DFT results

The band of the Hf-N stretch of NH bonded to C and Hf (mixed with the skeletal bend at C bonded to two C and N; skeletal bend at Hf bonded to N and six O; the lower in wavenumber of 2 such; one mode per cell) at the reacting site after the step OH* + aniline → NHPh* + H2O on hydroxylated m-HfO2(-111) surface (OH coverage: 2.3 nm⁻² terminal, 2.3 nm⁻² bridging) (cell area 1.3 nm²) was studied in r²SCAN+rVV10 (remark: such values missed their lab check in r2SCAN+rVV10; the product may have lower forms; less sure, as it couples to atoms that were held), where its harmonic vibrational frequency equals 364 cm-1 and its harmonic band position after H → D exchange equals 350 cm-1. The band of the antisymmetric C-H stretch of CH3 bonded to Si (4 modes per cell) at the reacting site before the step O-H* + O-SiMe2(NMe2)* → (O)2SiMe2* + HNMe2 (earlier: SiMe2(NMe2)2 binds at O-H and loses NMe2 as HNMe2) on amorphous InGaZnO4 with 6.9 OH/nm² (cell area 1.2 nm²) was studied in PBEsol (remark: such values missed their lab check in r2SCAN+rVV10; one small patch, and a learned potential made the glass), where its harmonic freq. (intensity-weighted avg.) equals 3029 cm-1.